Calculations on orthorhombic La4 N1 Ni1 (Cmcm) with r2SCAN yield a D_calc of 6.60 g/cc, an energy of cohesion of 4.77 eV/atom and a total DOS at the Fermi energy of 0.705 per eV per atom. With HSE06, we obtain for ⅓ Cl + ⅓ F + ⅓ N on Ge(111) at −2% strain an IP of 6.22 eV and an electron affinity (EA) of 5.56 eV. Calculations on Si: silicon with 3 N added and 1 Si removed, in charge state +1, structure b19035 with our DFT code (PBEsol) yield an energy referenced to the starting point of -1.42 eV. Calculations on the TiN-gated HfO₂/SiO₂ (1.8 nm/0.78 nm) dielectric stack with 1 Y on cap-plane sites with PBEsol yield a work of separation of 4.74 J m-2. Calculations on PbSbO2Br (I4mm) with rev-vdW-DF2 yield an atomic volume of 20 Å³/atom. Calculations on hexagonal F3 Y1 (P6₃/m) with r2SCAN yield a D_calc of 4.54 g/cc and an energy of cohesion of 6.16 eV/atom. Experimentally, F3 Y1 (Pnma) has a density of 5.069 g/cm³ and a cohesive energy of 6.14 eV per atom (heats of formation). With PBE, we obtain for the cubic Ca3 O1 Sb1(110) surface (Pm3̄m) an electron work function of 2.9 eV. Calculations on hexagonal Cu1 Ni4 Y1 (P6/mmm) with r2SCAN (remark: the magnetic order is undecided) yield a maximum local magnetic moment of 0.42 μ_B, a J_s of 0.18 T, a magnitude of the spin polarization at the Fermi level of 43 % and a lowest energy among non-FM spin configurations, referenced to FM of 3 meV per magnetic atom. With our DFT code (r2SCAN), we obtain for Ga-doped Ge (10^20.6 cm⁻³) grown at 700 °C a log₁₀(p/cm⁻³) of 20.60. With our DFT code (PBEsol), we obtain for BN: monolayer hexagonal BN with 1 O added, and 2 B and 1 N removed, structure 3ce7f5 an energy referenced to the starting point of 0.76 eV. Calculations on H–Si–O–Si(O)–F dimers with VASP (PBE, half hole) yield an O 1s binding energy shift of -0.76 eV and a Si 2p core-level shift of the right atom of 2.36 eV. With r2SCAN, we obtain for the monoclinic Au1 Cu1 O2(100) surface (C2/m) an electron work function of 5.7 eV. With PBEsol, we obtain for a 25 µm thick 2H-GaN layer with a doping concentration of 2 × 10¹⁵ cm⁻³ a formation enthalpy from the binaries of 0.0 meV atom⁻¹. With r2SCAN, we obtain for cubic NaClO₃ a D_calc of 2.53 g/cc, an E_compound − E_competing phases of 121 meV atom⁻¹ and an energy of cohesion of 2.91 eV/atom. As measured, NaClO3 (P213) has a density of 2.49 g/cm³ (FeSi type). Calculations on AgAlSe2 (P3m1) with r2SCAN+rVV10 yield a net magnetization of 0.0 Bohr magnetons per atom. Calculations on the (101) surface of LaIr2Al2 (P4/nmm) with PBE yield a surface energy σ of 1.5 J m-2. With r2SCAN, we obtain for the (0001) surface of TlHf3S6 (P-62m) (another cut) a surface energy σ of 0.1 J m-2. With vdW-DF-cx, we obtain for trigonal Ba1 I1 Sn1 (P3̄m1) a ΔH_f of -1.2 eV/atom. Calculations on orthorhombic Ba1 Cu1 Dy1 Te3 (Cmcm) with r2SCAN+rVV10 yield an E_form of the lowest-energy stoichiometric antisite pair of 2.12 eV. With DD-r2SCANH with spin-orbit coupling, we obtain for Ca3Be4Zn2As6 (P-3m1) a calculated E_gap of 1.2 eV. With r2SCAN, we obtain for the rhombohedral Ac4 As1 K1 Te4(0001) surface (R3̄m) a surface energy σ of 0.4 J m-2. Calculations on the Oᵢ defect in orthorhombic Co1 Ge1 Ti1 (Pnma) with r2SCAN yield a binding energy (BE) of one additional O atom of 1.66 eV, a V(host + one O atom) − V(host) of 7.0 Å³ and a change in total magnetic moment of the cell on adding one O atom of 0.05 μ_B. With r2SCAN, we obtain for orthorhombic B4 V3 (Immm) an elongation of the Wulff shape of 1.07, a flatness of the crystal's equilibrium form of 1.05, a weighted surface energy of the Wulff shape of 3.22 J m-2, a formation energy of a 5-nanometer particle of -0.653 eV/atom and a Wulff crystal sphericity of 0.91. Calculations on the tetragonal Be1 Li2 O2(101) surface (I4̄2d) (same facet, different termination) with r2SCAN (remark: may be polar) yield a surface energy σ of 1.7 J m-2.